First-principles data

We ran hybrid DFT (HSE06) on LaO3Y (P3m1) and found that its calculated smallest direct gap is 5.999 eV.